Simulation summary

| Crystal | Symmetry | Case | Theory | Result |
|---|---|---|---|---|
| TaSi₂ | #180 | one F atom captured by the Ta monovacancy, F in 2-fold Si coordination | r2SCAN | shortest fluorine-silicon distance 1.76 Å; F offset from the closest perfect-lattice Ta position (a vacancy) 1.20 Å |
| NiSi | Pnma | F migration by the interstitial mechanism, on the way F takes a site of Si and pushes that atom out, at the highest saddle for diffusion along [010], F next to 2 Si and 2 Ni | r2SCAN | shortest fluorine-silicon distance 1.77 Å; shortest fluorine-nickel distance 2.23 Å; distance from F to the nearest ideal Si lattice site 1.32 Å; jump length λ of the fluorine atom 2.83 Å |